First-principles data

WC predicts that HfYB<sub>4</sub> in #191 (2 + 2 superlattice) has a ΔE<sub>f</sub> of -0.85 eV per atom.
r²SCAN predicts that SnIn<sub>4</sub>O<sub>8</sub> in #12 has a ΔE<sub>f</sub> of -1.76 eV per atom.
optB88-vdW predicts that RuLiAs in #189 has a ΔE<sub>f</sub> of -0.39 eV per atom.
PET-OMat-S (machine-learned potential) predicts that Hg<sub>4</sub>Mg<sub>2</sub>Te<sub>3</sub>Se<sub>3</sub> in #1 has a ΔE<sub>f</sub> of -0.44 eV per atom.
TPSS predicts that HgSnSe<sub>2</sub> in #160 (remark: doubtful: it includes the strain energy of another functional's geometry) has a ΔE<sub>f</sub> of -0.18 eV per atom.
r2SCAN+SOC predicts that Nb<sub>2</sub>ZrSi<sub>2</sub> in #127 has a ΔE<sub>f</sub> of -0.79 eV per atom.
HSE gives Ga<sub>4</sub>AuAg<sub>5</sub>Ca<sub>2</sub> in #71 a ΔE<sub>f</sub> of -0.29 eV per atom.
GGA-PBEsol predicts that InCuAg in #107 has a ΔE<sub>f</sub> of 0.03 eV per atom.
r²SCAN gives InCu<sub>2</sub>BS<sub>4</sub> in #82 a ΔE<sub>f</sub> of -0.54 eV per atom.
r2SCAN+rVV10 gives HfBa<sub>6</sub>O<sub>8</sub> in #225 a ΔE<sub>f</sub> of -3.06 eV per atom.
GGA-PBEsol gives Ga<sub>2</sub>In<sub>3</sub>As<sub>4</sub>P in #160 a ΔE<sub>f</sub> of -0.22 eV per atom.
DFT-LDA predicts that IrV<sub>5</sub> in #65 (remark: doubtful: it includes the strain energy of another functional's geometry) has a ΔE<sub>f</sub> of -0.34 eV per atom.
HSE predicts that AuSc<sub>5</sub> in #12 has a ΔE<sub>f</sub> of -0.26 eV per atom.
SCAN+rVV10 gives SnTi<sub>2</sub>LaC in #123 a ΔE<sub>f</sub> of -0.39 eV per atom.
BEEF-vdW gives Al<sub>3</sub>Rh<sub>2</sub>IrRu<sub>3</sub>Ti<sub>3</sub> in #44 a ΔE<sub>f</sub> of -0.97 eV per atom.
r²SCAN gives GaPt<sub>2</sub>Ti<sub>3</sub> in #123 a ΔE<sub>f</sub> of -0.82 eV per atom.